First-principles data

Task: estimate the PBEsol on r2SCAN+rVV10 geometries result for a ferroelectric Pca2_1 Hf0.5Zr0.5O2(001) film sandwiched between Ti-terminated TiN(111) electrodes under short-circuit conditions (8 cation planes thick, ordered alloy, rock-salt TiN strained to fit the film, single domain, polarization counted from cubic fluorite, with Sn in place of all the outermost cations at its top interface) (remark: not checked against measurements; an interface reacted; such voltages were far off in lab checks, mostly with the wrong sign).
Answer: built-in voltage Vbi (top minus bottom electron barrier, D = 0) 1.53 V

Task: estimate the rev-vdW-DF2 result for SiH3CH3 on diazabutadiene-precovered (0.7 iPr-dad nm⁻²) Si-terminated CoSi2(111) (1.49 nm² cell, iPr-dad: 1,4-diisopropyl-1,4-diazabutadiene) (remark: this method missed its lab check on clean surfaces).
Answer: E_ads (negative if bound) -0.37 eV

Q: What does rev-vdW-DF2 give for Ru(acac) adsorbed on Al-terminated RuAl(100) precovered with 13.6 O per nm² (1.61 nm² cell, acac: acetylacetonate) (remark: the surface itself rearranges; the layer rearranges into a lower form than its reference; an adsorbed atom has sunk below the surface; the layer has a lower arrangement that the search missed; the search may have missed a lower arrangement of the layer; may include a further rebuilding of the surface)?
A: The net Bader charge of the adsorbate is -0.83 e, the work-function difference between the surface with and without the adsorbate is -0.75 eV and the largest harmonic frequency of the adsorbed species is 3101 cm-1.

Q: What does HSE06 give for the copper–lanthanum complex (Cu_{i}–La_{Al}) in α-aluminum oxide [#167] (charge +3, spin 1, about C1 symmetry, nucleus: O with 1 Cu at 1.92 Å and 4 Al at 1.93 to 2.14 Å, 1.92 Å from the atom with the most spin)?
A: The ¹⁷O A_iso is -18.5 MHz, the uniaxial hyperfine constant b of the oxygen-17 nucleus (A∥ = a + 2b) is -14.4 MHz, the N↑ − N↓ in the atom's Voronoi cell is 0.151 electrons, the site-projected net spin of s character (PAW sphere) is 0.005 electrons and the local p-channel spin population (PAW-sphere projection) is 0.133 electrons.

Q: What does HSE06-D3(BJ)//r2SCAN+rVV10 with a ωB97M-V cluster correction give for the etch step H2O2(g) → H2O (near the surface, with no covalent bond to it) + O (on the site's own Si and its neighbour Si), with the surface's Si-Si parted (the first reaction of H2O2 near the Si-Si back bond of (*Si)(*SiH)SiF2; once the site has reacted with 1 HF) on Si(110) surface with each topmost Si atom bonded to one H atom (lateral cell size: 1.25 nm²) (remark: r2SCAN+rVV10 missed its lab check on barriers; another bond may react more easily)?
A: The activation energy Ea with respect to the adsorbed reactant state is 0.83 eV, the transition-state energy relative to the separated reactants is 0.52 eV and the reverse activation barrier is 6.26 eV.

Task: estimate the r2SCAN result for an O atom (bonded to 1 Ga and 2 Zn; to 1 Ga and 3 Zn without the defect; 3.05 Å from the defect) at an O vacancy holding one H (charge -1; as H on metal; the missing O was bonded to 2 Ga and 2 Zn; nearest metals Ga at 1.6 Å, Ga at 2.1 Å, Zn at 2.4 Å, Zn at 3.3 Å and Zn at 3.4 Å) in amorphous Ga-Zn oxide (Ga:Zn = 2:1) (remark: not checked against measurements; a learned potential made the glass; metals trap two of the electrons; includes a lasting rearrangement of the glass; without the cell's charged background, about 0.2 eV higher per unit of positive charge; with the core hole its sign may differ).
Answer: O 1s BE shift (initial state only) vs. mean O BE of the defect-free film -0.41 eV and initial-state O 1s core-level binding energy shift relative to the same atom in the defect-free structure -0.39 eV

Task: estimate the r2SCAN+rVV10 result for a free-standing (001) film of 6 cation layers cut from antipolar orthorhombic (Pbca) ZrO2 (indexed on a 10.1 × 5.3 × 5.1 Å cell, bare, doped with 1 Ge for Zr per 53 Å² cell, dopants in the second cation layer) (remark: not checked against measurements).
Answer: mean change on doping in the bond vectors of cation layer 1, counted from the face near the dopants 0.55 Å, mean change on doping in the bond vectors of cation layer 2, counted from the face near the dopants 0.43 Å, mean change on doping in the bond vectors of cation layer 3, counted from the face near the dopants 0.08 Å, mean change on doping in the bond vectors of cation layer 4, counted from the face near the dopants 0.02 Å, mean change on doping in the bond vectors of cation layer 5, counted from the face near the dopants 0.01 Å and mean change on doping in the bond vectors of cation layer 6, counted from the face near the dopants 0.00 Å

Task: estimate the PBEsol result for randomly placed Ru atoms on Al sites in aluminum (Al) [#225] (2.9 defects per 100 lattice sites).
Answer: shortest Ru–Ru distance 3.10 Å, shortest Ru–Al distance 2.61 Å and shortest Al–Al distance 2.62 Å

Q: What does binary-encounter-Bethe (BEB) theory on G0W0 levels//ωB97X-D3(BJ) give for gaseous InMe2(NHtBu) (name: (tert-butylamido)dimethylindium) (remark: not checked against measurements)?
A: The k_ion (Maxwellian electrons, kBT = 2 eV) is 8.1e-16 m³/s, the k_ion (Maxwellian electrons, kBT = 3 eV) is 5.9e-15 m³/s, the k_ion (Maxwellian electrons, kBT = 5 eV) is 3.6e-14 m³/s and the k_ion (Maxwellian electrons, kBT = 10 eV) is 1.8e-13 m³/s.

Q: What does HSE06 on r2SCAN geometries give for an O atom (bonded to 1 Ga and 3 Zn at 1.86 to 2.14 Å) in amorphous Ga-Zn-O with Ga:Zn = 1:5 (melt-quench model no. 6, without defects) (remark: such values missed their lab check; a learned potential made the glass)?
A: The ¹⁷O QCC (C_Q) is -1.70 MHz.

Q: What does rev-vdW-DF2 give for the reaction AlH(CH3)2* → Al(CH3)2* + H* on Al/Ir-terminated IrAl(110) precovered with 2.9 CH2CHCH2 per nm² (1.02 nm² cell) (remark: this method puts whole depositions too far uphill)?
A: The ΔEr (each adsorbed species calculated separately) is -0.07 eV.

Q: What does HSE06 give for missing O atom with N added, near the boundary of amorphous SiO2 on amorphous InGaZnO4 (model 2) (0.5 Å deep in a-InGaZnO4, measured from interface 1) (remark: one site in one model; the passivant doesn't stay bonded at the defect)?
A: The total spin magnetic moment (q = +5) is 0.00 μB, the length of the shortest bond formed by the N atom, with O, charge state +5 is 1.219 Å and the Q(N) from IAO analysis, charge state +5 is 0.32 e.